Simulation summary

[DFT (LDA)] perovskite-phase CaTiO3 with Nd occupying 1 of the Ca sites and Al occupying 1 of the Ti sites in 8 formula units, SQS, no configurational averaging, zero stress, space group: P1, pseudocubic axes: a ≤ b ≤ c (remark: not checked against measurements; the perovskite cell's tilts and polarity may come from its cation order; the cell is polar, so this may be a frozen ferroelectric's response; includes local shifts around the defects): ionic dipole moment per unit volume from formal charges = 2.7 μC/cm2
[TASK on r²SCAN geometries] InSb (F-43m) with Be replacing 6.25% of the In atoms (9.0×10²⁰ cm⁻³), ordered doping with neutral centers, lattice parameters constrained to undoped r2SCAN+rVV10 values, excluding spin-orbit coupling (remark: not checked against measurements): Fermi level depth below the valence band maximum (undoped host, rigid-band approximation, same hole concentration) = 0.324 eV, N(EF) of the undoped host with rigid bands at the same hole concentration = 4.6e+21 per eV per cm³
[DFT (r2SCAN)] amorphous In-Ga-Zn oxide (In:Ga:Zn = 3:1:1), O atom (bonded to 4 In; 2.65 Å from the defect) at interstitial H (charge -1; as H on metal; nearest metals In at 1.8 Å, In at 2.2 Å, In at 2.8 Å, Ga at 3.6 Å and In at 3.6 Å) (remark: not checked against measurements; a learned potential made the glass; the structure isn't a minimum in HSE06; usually not the lowest form at this charge; includes a lasting rearrangement of the glass; without the cell's charged background, about 0.2 eV higher per unit of positive charge; with the core hole its sign may differ): initial-state contribution to the O 1s binding energy shift from the average over O atoms in the defect-free film = -0.12 eV, O 1s binding energy shift without final-state effects, relative to the same atom in the absence of the defect = -0.11 eV
[r²SCAN+rVV10] Ru_6/β-Si3N4(10-10), NH2 density 4.5 nm⁻², NH density 4.5 nm⁻², most favorable adsorption geometry found, cluster unreacted with the surface (remark: this method missed its lab check; rests on an intact structure that is metastable against reacting with the surface): energy required to break up into separate 4- and 2-atom clusters on the surface = 4.50 eV
[r²SCAN-D4/SMD//B3LYP-D4 with no outer waters] ligand-exchange equilibrium [Ce(H2O)8]³⁺ + CO3²⁻ ⇄ [Ce(CO3)(H2O)7]⁺ + H2O in aqueous medium, ligand, in any protonation state: carbonate (remark: the same calculation in ωB97M-V/SMD missed its lab check; the method's mean absolute error on like measurements is 10.1 log units; Ce's f orbital was held fixed, which can move it by several kJ/mol): log₁₀ K_bind (25 °C) = 20.2
[HSE06 on r²SCAN geometries] amorphous Ga-Zn oxide (Ga:Zn = 5:1), O atom (bonded to 2 Ga and 1 Zn; 3.10 Å from the defect) at an O vacancy (charge 0; the missing O was bonded to 3 Ga; nearest metals Ga at 1.5 Å, Ga at 1.6 Å, Ga at 2.8 Å, Ga at 3.1 Å and Ga at 3.7 Å) (remark: such values missed their lab check; a learned potential made the glass): ¹⁷O C_Q = 4.62 MHz
[hybrid DFT (HSE06)] ferroelectric orthorhombic HfO2, defect pair of a substitutional Al impurity at the Hf site and a substitutional Ta impurity at the Hf site, lowest-energy structure taken separately for each charge (remark: the supercell may bias an open shell's anisotropy; not checked against measurements): gradient of formation energy against tensile biaxial strain, (001) plane, charge -1, p-type limit (EF at VBM) = 65 meV/%, ∂E_form/∂ε for [100] uniaxial loading with free lateral relaxation, tensile strain positive, charge -1, Fermi energy at the VBM = 10 meV/%
[DFT (r2SCAN)] MgO, substitutional Zr impurity at the Mg site, net magnetization 1 μB (q = +1), 2 μB (q = 0) (remark: from an extrapolated curve; such barriers missed their lab check, and real ones can be far lower): classical barrier to electron trapping by the defect in charge state +1, from configuration-coordinate curves = 0.07 eV, electron capture barrier from Marcus theory (initial charge state +1) = 0.07 eV
[DFT (LDA)] monoclinic P21/c Hf0.5Zr0.5O2 with 1.56% anion-site C doping and 1.56% of O sites vacant for charge compensation, zero stress, one Hf16Zr16CO62 special quasirandom structure (SQS) (remark: not checked against measurements): total energy difference with respect to the polar Pca2_1 polymorph = -53.9 meV per formula unit
[optB88-vdW//rev-vdW-DF2] CH3CH2I(ads) → CH3CHI(ads) + H(ads) on acetylacetonate-covered Ir(111) (3.1 ligands/nm²), 1.61 nm² cell, acac: acetylacetonate (remark: the same calculation in rev-vdW-DF2 missed its lab check on clean surfaces' barriers; the layer rearranges into a higher form than its reference, and a lower one may exist; the layer rearranges into a lower form than its reference; the layer has a lower arrangement that the search missed; the search may have missed a lower arrangement of the layer): reverse reaction barrier with respect to separately adsorbed products = 1.22 eV
[hybrid DFT (HSE06)] hexagonal La2O3 (P-3m1), Hf on La's site next to Zr on La's site, in its lowest form at each charge (remark: not checked against measurements): Ω_rel at q = 0 = -3.8 Å^3, formation energy sensitivity to equibiaxial tensile strain in the (001) plane for the defect with charge 0, ∂E_form/∂ε = 182 meV/%, strain derivative of the defect formation energy for uniaxial stress along [100] (tensile strain positive), charge state 0, minimum over defect orientations = -53 meV/%, highest slope of formation energy vs. tensile strain among defect orientations, uniaxial stress along [100], charge 0 = 76 meV/%
[RPBE//r²SCAN+rVV10] otherwise H-terminated Ge(001)-(2×1), reaction SiH2CH3* + H* → SiH2* + CH4(g) (elimination from an adsorbed fragment; the group's CH3 leaves with the other site's H) at neighbouring atoms of two dimers in one row (Ge-SiH2CH3 and Ge-H), 2.56 nm² supercell (remark: not checked against measurements; a state with two lone dangling bonds may have a lower, spin-polarized form; its electronic state is in doubt; other bonds change too; the path's product lies well above the lowest): reaction energy with products at infinite separation = 0.97 eV, product desorption energy = 0.03 eV
[DLPNO-CCSD(T)/CBS//B3LYP-D4 plus ωB97M-V/SMD solvation] the aqueous cleavage of the Si-Ge bond of SiH2(GeH3)-GeH3 (a cluster model of SiGe) by OH⁻, no further explicit waters, etchant at 1 mol/L, an alternative to the lowest path found, direct path with no adduct (remark: this method missed its lab check; with so few waters the barrier may be far off; ωB97M-V's barriers for Ge and SiGe are far above those from measured etch rates): Gibbs energy of activation at 25 °C taken as the largest increase from the reactants or any preceding minimum = 35.8 kJ/mol
[DFT-PBEsol] Mo60Si15C25 in amorphous form, from a melt-quench simulation (remark: some light atoms bonded to each other; a learned potential made the glass): Si-to-closest-Si separation (typ.) = 2.69 Å, typical distance from Si to its nearest C neighbor = 2.96 Å, typical distance from Si to its nearest Mo neighbor = 2.46 Å, C-to-closest-C separation (typ.) = 2.84 Å, typical distance from C to its nearest Mo neighbor = 2.05 Å, Mo-to-closest-Mo separation (typ.) = 2.69 Å
[rev-vdW-DF2] bare RuAl(110) surface, ordered monolayer of the alcohol C8H18O (R-OH → RO* + ½ H2, R = octyl) (remark: this kind of calculation missed its lab check; r2SCAN+rVV10's magnetism here may be an artefact): molecular areal density of lowest energy per molecule (candidates 3.19, 3.99 and 5.32) = 3.99 molecules/nm²
[transition-state theory on HSE06-D3(BJ)//r²SCAN+rVV10] α-cristobalite SiO2(101) with single silanols (one OH per surface Si) at 4.9 per nm², reaction O-VO(OiPr)2* + H2O + H2O → O-VO(OH)(OiPr)* + iPrOH + H2O (co-reactant's ligand exchange; following O-H* + VO(OiPr)3 → O-VO(OiPr)2* + iPrOH; the grafted V is bonded to one O of the surface), 1.63 nm² supercell (remark: r2SCAN+rVV10 missed its lab check on barriers; a higher saddle may lie on the way; the products lie above the transition state): log₁₀ of the first-order rate constant for reaction from the adsorbed state, in s⁻¹, at 100 °C = -0.2, log₁₀ of the first-order rate constant for reaction from the adsorbed state, in s⁻¹, at 200 °C = 2.2, log₁₀ of the first-order rate constant for reaction from the adsorbed state, in s⁻¹, at 300 °C = 3.8, log₁₀ of the first-order rate constant for reaction from the adsorbed state, in s⁻¹, at 400 °C = 4.8